Simulation summary

Formula; Space group; Case; Theory; Remark; Result
Zr3TiSe8; Pmm2; -; DFT-LDA; doubtful: the gap is so narrow that the bands may be inverted; electron band mass 1.17 m_0
3R-MoS2; R3m; uniaxial strain ε = +1.2% along [11-20]; PBE+D3(BJ); -; avg. transverse strain εT -0.270 %
orthorhombic Si2GeO6; C222; at 5 gigapascals; DFT (PBEsol); -; "unit-cell parameter a 5.081 angstrom; b-axis lattice constant 8.839 angstrom; cell length c 5.635 angstrom; density 2.949 g cm⁻³; average nearest-neighbor distance 1.617 angstrom; minimum first-shell distance around O 1.600 angstrom"
GaAlAsSb; R3m; -; DFT (PBE); -; volume 27 Å3/atom